Relaxed structures from a DFT study of B on Ga's site at the Ga core of the 30° Shockley partial in GaAs (F-43m)

They can include metastable forms and reference structures, such as a clean host or a free molecule. Learned potentials proposed many of the starting structures, and made any amorphous part.

The defect in the dipole's cell (As288BGa287), relaxed in r2SCAN:
576
Lattice="21.4436 -19.6645 0.9696 20.3312 19.6645 -0.8532 0 0 16.0337" pbc="T T T"
As 12.494 9.411 -0.365
Ga 28.728 10.213 -0.29
As 17.196 6.135 -0.187
As 24.152 6.121 -0.156
Ga 19.518 6.943 -0.155
Ga 26.458 6.934 -0.209
As 19.489 9.396 -0.167
As 26.428 9.385 -0.213
Ga 14.829 10.222 -0.237
Ga 21.806 10.207 -0.161
As 14.855 12.684 -0.21
Ga 24.116 13.476 -0.153
Ga 17.263 3.683 -0.122
Ga 24.221 3.669 -0.103
As 21.805 12.662 -0.125
Ga 17.187 13.493 -0.135
As 17.248 15.948 -0.051
As 24.136 15.93 -0.077
Ga 22.038 0.398 0.042
Ga 19.579 16.778 -0.022
As 12.972 -0.458 0.14
Ga 15.218 0.413 0.05
Ga 26.88 -2.848 0.239
Ga 12.99 -2.92 0.286
As 31.619 -3.577 0.386
Ga 10.732 -6.31 0.469
Ga 31.619 -6.061 0.492
As 10.759 -3.9 0.475
As 8.396 -7.016 0.593
Ga 6.1 -2.906 0.718
Ga 33.927 -2.733 0.89
As 6.136 -0.43 0.858
Ga 3.897 0.442 0.966
As 41.211 -0.422 1.096
Ga 38.92 0.414 1.152
As 4.218 2.885 1.203
Ga 6.58 3.688 1.266
As 33.926 -0.252 1.409
As 6.637 6.146 1.367
Ga 34.448 3.678 1.534
As 34.5 6.136 1.544
Ga 8.982 6.934 1.554
Ga 11.33 10.26 1.612
As 32.18 2.745 1.745
As 11.428 2.809 1.681
As 13.69 6.133 1.718
Ga 29.915 6.979 1.662
As 29.896 9.421 1.689
As 9.582 -0.624 1.763
Ga 13.744 3.676 1.795
Ga 27.678 3.68 1.844
As 27.622 6.134 1.785
Ga 16.018 6.95 1.802
Ga 22.993 6.936 1.849
As 16 9.407 1.781
As 22.962 9.389 1.84
Ga 18.326 10.217 1.835
Ga 25.272 10.2 1.801
As 25.264 12.651 1.833
As 18.435 2.857 1.907
As 25.383 2.855 1.904
Ga 20.748 3.671 1.916
As 20.68 6.124 1.858
As 18.339 12.673 1.872
Ga 20.659 13.488 1.891
As 23.235 -0.419 2.043
As 30.319 -0.25 1.991
Ga 25.539 0.403 2.002
As 20.707 15.944 1.975
Ga 23.023 16.774 1.957
As 16.283 -0.416 2.111
Ga 11.766 0.395 2.074
Ga 18.582 0.408 2.066
As 18.731 -16.787 2.211
Ga 21.042 -15.954 2.175
As 21.049 -3.686 2.187
Ga 16.412 -2.869 2.215
Ga 23.363 -2.87 2.188
As 21.109 -13.498 2.251
Ga 16.476 -12.7 2.316
Ga 23.43 -12.676 2.26
As 16.493 -10.242 2.335
As 23.46 -10.216 2.288
Ga 18.804 -9.416 2.29
Ga 25.786 -9.394 2.33
As 18.789 -6.961 2.272
As 25.793 -6.93 2.304
Ga 21.103 -6.141 2.255
As 14.12 -3.707 2.306
As 28.106 -3.616 2.283
Ga 30.44 -2.726 2.332
B 32.169 0.695 2.316
Ga 14.158 -6.162 2.351
Ga 28.124 -6.089 2.373
Ga 9.557 -3.013 2.406
As 30.451 -10.253 2.48
Ga 11.878 -9.447 2.465
As 11.864 -7.004 2.494
As 32.794 -6.928 2.527
Ga 7.237 -6.208 2.613
Ga 35.131 -6.129 2.743
As 7.252 -3.762 2.668
Ga 7.491 0.412 2.745
As 35.182 -3.664 2.824
Ga 37.542 -2.884 2.929
As 2.823 -0.424 2.974
Ga 0.537 0.421 3.034
As 37.763 -0.43 3.128
Ga 35.485 0.385 3.246
As 7.795 2.827 3.259
As 35.635 2.862 3.48
Ga 10.17 3.588 3.607
As 10.164 6.074 3.591
Ga 33.377 6.981 3.559
As 12.494 9.41 3.645
Ga 31.08 3.812 3.676
As 31.058 6.23 3.659
Ga 12.493 6.935 3.696
Ga 28.741 10.212 3.715
As 14.928 2.854 3.843
As 28.827 2.875 3.843
As 17.19 6.128 3.823
Ga 26.465 6.947 3.795
As 19.49 9.396 3.841
As 26.433 9.398 3.794
Ga 14.825 10.232 3.77
Ga 21.808 10.21 3.848
As 14.842 12.697 3.796
As 21.919 2.854 3.929
Ga 17.255 3.673 3.891
Ga 24.221 3.671 3.903
As 24.16 6.125 3.85
Ga 19.513 6.94 3.855
As 21.816 12.667 3.883
Ga 17.176 13.495 3.878
Ga 24.131 13.486 3.855
As 24.18 15.945 3.929
As 26.675 -0.412 4.034
Ga 22.072 0.403 4.037
Ga 28.966 0.403 3.961
As 17.227 15.951 3.97
Ga 19.556 16.777 3.992
As 19.775 -0.417 4.06
Ga 15.06 0.41 4.085
As 22.181 -16.782 4.174
Ga 17.59 -15.957 4.235
Ga 24.511 -15.951 4.184
As 17.582 -3.691 4.215
As 24.546 -3.683 4.214
Ga 19.884 -2.869 4.182
Ga 26.865 -2.854 4.246
As 12.735 -0.437 4.197
As 17.642 -13.502 4.301
As 24.584 -13.495 4.268
Ga 19.951 -12.679 4.263
Ga 26.916 -12.681 4.33
As 19.969 -10.224 4.291
As 26.953 -10.218 4.348
Ga 15.349 -9.418 4.349
Ga 22.286 -9.405 4.287
As 15.33 -6.969 4.339
As 22.274 -6.951 4.267
Ga 17.634 -6.144 4.277
Ga 24.596 -6.136 4.29
Ga 12.942 -2.887 4.298
As 13.05 -10.248 4.435
As 29.305 -6.924 4.404
As 31.679 -3.582 4.396
Ga 29.287 -9.399 4.455
Ga 10.673 -6.147 4.486
Ga 31.634 -6.063 4.495
As 10.639 -3.666 4.499
Ga 32.292 0.662 4.538
As 8.387 -7.003 4.602
Ga 6.169 -2.906 4.721
Ga 34.05 -2.841 4.849
As 6.411 -0.44 4.817
Ga 4.083 0.416 4.937
As 41.132 -0.422 5.124
As 34.343 -0.424 5.241
Ga 38.839 0.416 5.195
As 4.246 2.873 5.202
Ga 6.595 3.677 5.26
As 6.646 6.14 5.363
Ga 34.498 3.757 5.48
As 34.534 6.195 5.544
As 32.237 2.917 5.592
Ga 8.986 6.933 5.555
Ga 11.329 10.26 5.621
As 11.385 2.786 5.713
As 13.677 6.116 5.731
Ga 29.913 6.979 5.697
As 29.896 9.421 5.707
Ga 13.724 3.652 5.813
Ga 27.662 3.691 5.828
As 27.617 6.142 5.795
Ga 16.009 6.941 5.81
As 15.995 9.402 5.786
As 22.961 9.387 5.848
Ga 18.324 10.212 5.842
Ga 25.271 10.196 5.811
As 25.257 12.645 5.848
As 30.325 -0.32 5.896
As 18.44 2.858 5.913
As 25.373 2.856 5.914
Ga 20.752 3.672 5.923
As 20.682 6.124 5.866
Ga 22.995 6.935 5.855
As 18.34 12.669 5.876
Ga 20.661 13.488 5.895
Ga 18.6 0.409 6.038
Ga 25.513 0.404 6.029
As 20.712 15.945 5.973
Ga 23.029 16.78 5.95
As 16.307 -0.421 6.058
As 23.216 -0.419 6.064
As 18.716 -16.788 6.225
Ga 21.031 -15.955 6.19
As 21.048 -3.684 6.201
Ga 16.414 -2.874 6.207
Ga 23.361 -2.869 6.198
As 21.101 -13.499 6.261
Ga 16.503 -12.667 6.32
Ga 23.421 -12.675 6.27
As 16.506 -10.218 6.347
As 23.453 -10.218 6.295
Ga 18.814 -9.404 6.301
Ga 25.78 -9.401 6.34
As 18.792 -6.951 6.285
As 25.783 -6.942 6.31
Ga 14.163 -6.166 6.344
Ga 21.105 -6.137 6.266
As 14.122 -3.712 6.283
As 28.09 -3.648 6.28
Ga 30.412 -2.753 6.295
Ga 11.627 0.383 6.272
Ga 11.878 -9.451 6.439
As 11.867 -7.009 6.435
Ga 28.112 -6.111 6.379
As 30.451 -10.254 6.485
As 32.791 -6.929 6.542
Ga 7.23 -6.221 6.632
Ga 9.524 -3.011 6.625
As 7.226 -3.779 6.715
Ga 35.129 -6.141 6.772
As 35.175 -3.683 6.878
As 2.859 -0.417 6.913
Ga 7.346 0.432 6.948
Ga 37.52 -2.871 6.956
Ga 0.567 0.421 6.989
As 37.666 -0.409 7.192
As 9.514 -0.617 7.256
Ga 35.363 0.459 7.316
As 7.755 2.852 7.288
As 35.588 2.91 7.479
Ga 10.146 3.605 7.629
Ga 31.097 3.689 7.641
As 10.154 6.085 7.603
Ga 33.373 6.99 7.566
As 31.081 6.151 7.663
Ga 12.488 6.937 7.705
As 12.494 9.41 7.653
Ga 28.73 10.21 7.724
As 28.816 2.88 7.825
As 17.195 6.138 7.831
Ga 26.459 6.936 7.809
As 26.428 9.387 7.805
Ga 14.828 10.221 7.781
As 14.852 12.682 7.809
Ga 29.035 0.439 7.863
As 14.95 2.853 7.85
As 21.915 2.851 7.941
Ga 17.263 3.685 7.897
Ga 24.219 3.669 7.915
As 24.154 6.121 7.861
Ga 19.518 6.944 7.864
As 19.488 9.398 7.852
Ga 21.806 10.208 7.858
As 21.803 12.663 7.894
Ga 17.184 13.493 7.882
Ga 24.114 13.476 7.866
As 24.133 15.931 7.942
As 26.726 -0.408 8.016
As 17.245 15.949 7.97
Ga 19.575 16.779 7.997
As 19.736 -0.415 8.076
Ga 15.219 0.414 8.069
Ga 22.04 0.399 8.053
As 22.19 -16.784 8.174
Ga 17.571 -15.958 8.246
Ga 24.519 -15.956 8.183
As 17.566 -3.685 8.226
As 24.549 -3.682 8.22
Ga 19.872 -2.866 8.19
Ga 26.869 -2.855 8.243
As 12.973 -0.458 8.159
As 17.637 -13.501 8.311
As 24.586 -13.5 8.267
Ga 19.948 -12.682 8.275
Ga 26.921 -12.694 8.332
As 19.97 -10.225 8.3
Ga 22.286 -9.407 8.297
As 22.276 -6.952 8.276
Ga 17.623 -6.139 8.288
Ga 24.597 -6.137 8.297
Ga 12.991 -2.92 8.303
As 13.03 -10.224 8.446
As 26.952 -10.229 8.354
Ga 15.339 -9.414 8.36
As 15.316 -6.961 8.351
As 29.297 -6.933 8.413
As 31.642 -3.578 8.396
Ga 29.284 -9.407 8.463
Ga 10.733 -6.31 8.485
Ga 31.623 -6.06 8.504
As 10.76 -3.9 8.492
As 8.397 -7.019 8.609
Ga 6.099 -2.907 8.738
Ga 33.995 -2.807 8.877
As 6.132 -0.431 8.877
Ga 3.89 0.44 8.985
As 41.202 -0.421 9.112
Ga 38.909 0.414 9.17
As 4.216 2.883 9.222
As 34.162 -0.367 9.299
Ga 6.578 3.686 9.284
As 6.635 6.145 9.385
Ga 34.484 3.746 9.525
As 34.527 6.188 9.553
Ga 8.98 6.932 9.571
Ga 11.327 10.259 9.63
As 11.427 2.809 9.698
As 32.188 2.986 9.68
As 13.689 6.133 9.736
Ga 29.918 6.975 9.678
As 29.899 9.418 9.705
As 9.581 -0.625 9.781
Ga 13.744 3.676 9.812
As 27.627 6.128 9.8
Ga 16.016 6.952 9.821
As 15.997 9.411 9.802
Ga 25.274 10.199 9.82
As 30.044 -0.408 9.948
As 18.436 2.858 9.925
As 25.388 2.853 9.919
Ga 20.75 3.67 9.935
Ga 27.686 3.673 9.857
As 20.683 6.123 9.876
Ga 22.997 6.934 9.868
As 22.964 9.387 9.857
Ga 18.324 10.219 9.854
As 18.334 12.676 9.892
As 25.265 12.65 9.851
Ga 20.655 13.491 9.91
Ga 25.536 0.401 10.011
As 20.701 15.947 9.996
Ga 23.019 16.775 9.976
As 16.288 -0.415 10.129
As 23.233 -0.42 10.057
Ga 11.766 0.394 10.091
Ga 18.59 0.409 10.085
As 18.721 -16.788 10.226
Ga 21.034 -15.959 10.193
As 21.049 -3.684 10.203
Ga 16.415 -2.868 10.232
Ga 23.362 -2.871 10.202
As 21.104 -13.503 10.268
Ga 16.498 -12.67 10.33
Ga 23.424 -12.685 10.277
As 23.45 -10.228 10.304
Ga 18.812 -9.405 10.306
Ga 25.774 -9.414 10.346
As 18.793 -6.953 10.289
As 25.769 -6.957 10.319
Ga 21.105 -6.137 10.271
As 14.121 -3.706 10.323
As 28.055 -3.678 10.293
Ga 30.375 -2.819 10.325
As 16.504 -10.22 10.351
Ga 14.16 -6.161 10.368
Ga 28.094 -6.133 10.389
Ga 9.558 -3.015 10.424
Ga 32.17 0.647 10.38
As 30.448 -10.256 10.497
Ga 11.88 -9.447 10.483
As 11.865 -7.003 10.511
As 32.791 -6.93 10.547
Ga 7.24 -6.214 10.632
As 7.253 -3.766 10.686
Ga 35.132 -6.144 10.773
Ga 7.49 0.412 10.762
As 35.183 -3.688 10.863
Ga 37.538 -2.889 10.956
As 2.811 -0.423 10.995
Ga 0.52 0.42 11.058
As 37.78 -0.436 11.167
Ga 35.502 0.369 11.27
As 7.795 2.827 11.276
As 35.611 2.857 11.482
Ga 10.169 3.588 11.624
As 10.163 6.075 11.609
Ga 33.382 6.984 11.579
Ga 31.084 3.837 11.701
As 31.056 6.251 11.694
Ga 12.492 6.936 11.714
As 12.493 9.412 11.664
Ga 28.748 10.198 11.739
As 17.19 6.128 11.84
Ga 26.473 6.942 11.813
As 26.437 9.393 11.812
Ga 14.823 10.234 11.796
As 14.837 12.7 11.831
As 14.928 2.854 11.86
As 21.925 2.852 11.948
As 28.842 2.858 11.851
Ga 17.255 3.673 11.908
Ga 24.229 3.666 11.922
As 24.166 6.12 11.868
Ga 19.513 6.94 11.872
As 19.49 9.395 11.858
Ga 21.808 10.21 11.864
As 21.816 12.667 11.899
Ga 17.172 13.497 11.901
Ga 24.131 13.486 11.872
As 24.18 15.945 11.945
Ga 28.916 0.379 11.978
As 17.219 15.953 12
Ga 19.549 16.779 12.016
As 19.785 -0.416 12.081
As 26.634 -0.425 12.066
Ga 15.062 0.409 12.102
Ga 22.086 0.402 12.062
As 22.173 -16.784 12.193
Ga 24.505 -15.954 12.202
As 17.585 -3.689 12.233
As 24.534 -3.692 12.232
Ga 19.888 -2.868 12.2
As 12.736 -0.438 12.214
Ga 17.572 -15.964 12.251
As 17.638 -13.506 12.317
As 24.58 -13.499 12.286
Ga 19.948 -12.684 12.281
Ga 26.913 -12.685 12.348
As 19.966 -10.227 12.308
Ga 22.282 -9.411 12.305
As 22.268 -6.956 12.285
Ga 17.636 -6.142 12.295
Ga 24.588 -6.145 12.308
Ga 12.943 -2.888 12.316
Ga 26.851 -2.868 12.262
As 26.949 -10.223 12.366
Ga 15.352 -9.414 12.368
As 15.332 -6.965 12.357
As 29.298 -6.933 12.42
As 31.656 -3.582 12.407
As 13.053 -10.245 12.455
Ga 29.284 -9.406 12.473
Ga 10.674 -6.15 12.504
Ga 31.627 -6.063 12.512
As 10.639 -3.669 12.516
As 8.391 -7.012 12.621
Ga 6.169 -2.907 12.737
As 6.409 -0.441 12.832
Ga 34.031 -2.844 12.877
Ga 32.253 0.638 12.858
Ga 4.081 0.415 12.953
As 41.118 -0.42 13.159
Ga 38.818 0.414 13.245
As 4.246 2.873 13.218
As 34.367 -0.434 13.302
Ga 6.594 3.678 13.276
As 6.646 6.14 13.381
Ga 34.503 3.747 13.508
As 34.534 6.187 13.564
Ga 8.986 6.934 13.573
Ga 11.328 10.264 13.639
As 11.385 2.785 13.729
As 32.226 2.957 13.651
As 13.677 6.115 13.748
Ga 29.922 6.96 13.745
As 29.9 9.408 13.739
Ga 13.724 3.651 13.829
Ga 27.678 3.68 13.841
As 27.622 6.133 13.815
Ga 16.009 6.939 13.827
As 15.997 9.399 13.804
Ga 25.272 10.194 13.827
As 30.244 -0.349 13.95
As 18.442 2.857 13.929
As 25.385 2.852 13.936
Ga 20.753 3.67 13.94
As 20.684 6.123 13.881
Ga 22.997 6.933 13.87
As 22.962 9.386 13.863
Ga 18.325 10.211 13.859
As 25.259 12.644 13.863
As 18.341 12.667 13.893
Ga 20.662 13.487 13.911
As 20.714 15.943 13.989
Ga 23.03 16.78 13.966
As 16.309 -0.422 14.075
As 23.228 -0.419 14.099
Ga 18.602 0.407 14.055
Ga 25.531 0.401 14.079
As 18.702 -16.788 14.246
Ga 21.021 -15.958 14.209
As 21.05 -3.684 14.221
Ga 16.415 -2.875 14.225
Ga 23.364 -2.87 14.221
As 21.096 -13.502 14.28
Ga 16.502 -12.67 14.336
Ga 23.417 -12.677 14.288
As 23.449 -10.221 14.314
Ga 18.813 -9.405 14.319
As 18.792 -6.952 14.304
As 25.776 -6.947 14.328
Ga 21.105 -6.137 14.285
As 14.122 -3.713 14.301
As 28.073 -3.659 14.298
Ga 30.394 -2.779 14.32
Ga 11.627 0.383 14.287
As 16.505 -10.22 14.365
Ga 25.776 -9.405 14.357
Ga 14.163 -6.168 14.363
Ga 28.104 -6.119 14.394
As 30.451 -10.253 14.505
Ga 11.879 -9.456 14.461
As 11.868 -7.013 14.454
As 32.787 -6.923 14.56
Ga 7.231 -6.222 14.647
Ga 9.524 -3.012 14.641
As 7.226 -3.78 14.73
Ga 35.119 -6.117 14.805
As 35.145 -3.649 14.928
As 2.863 -0.417 14.93
Ga 37.503 -2.864 14.984
Ga 0.572 0.421 15.008
Ga 7.347 0.432 14.963
As 9.515 -0.617 15.27
As 37.622 -0.403 15.252
As 7.757 2.853 15.304
Ga 35.287 0.453 15.42
As 35.579 2.901 15.514
Ga 10.147 3.605 15.646
As 10.154 6.085 15.62
Ga 33.371 6.974 15.592
Ga 31.121 3.629 15.74
As 31.091 6.107 15.718
Ga 12.489 6.937 15.722
As 14.95 2.853 15.866
As 28.817 2.883 15.855
Ga 29.095 0.451 15.97
As 21.916 2.85 15.958
As 19.733 -0.416 16.096
As 26.774 -0.401 16.073
As 22.19 -16.783 16.19
Ga 24.519 -15.954 16.199
As 17.565 -3.688 16.244
As 24.558 -3.677 16.242
Ga 19.871 -2.868 16.209
Ga 17.566 -15.963 16.273
As 17.631 -13.506 16.33
As 24.587 -13.498 16.284
Ga 19.944 -12.683 16.295
Ga 26.921 -12.692 16.35
As 19.969 -10.227 16.318
Ga 22.287 -9.406 16.316
As 22.279 -6.95 16.295
Ga 17.621 -6.143 16.306
Ga 24.602 -6.131 16.318
As 26.952 -10.226 16.372
Ga 15.337 -9.421 16.379
As 15.314 -6.967 16.369
As 29.294 -6.929 16.429
As 13.029 -10.237 16.467
Ga 29.284 -9.404 16.482
